Computed values

Mo(110), with half a layer of O in threefold hollows (2×1), then modified (added Cl: 3.6 per nm²), recoil ejection of Cl from the surface, one trajectory with 4.289 eV imparted along the outward normal to the topmost atom, Cl, held to the surface by 3 Cl-Mo bonds, 1.12 nm² surface cell at 0 K
functional: r2SCAN molecular dynamics
outward normal displacement of Cl at t = 10.69 fs: 0.50 angstrom
outward normal displacement of Cl at t = 23.83 fs: 1.03 angstrom
outward normal displacement of Cl at t = 40.06 fs: 1.56 angstrom
outward normal displacement of Cl at t = 58.06 fs: 2.03 angstrom
outward normal displacement of Cl at t = 82.06 fs: 2.54 angstrom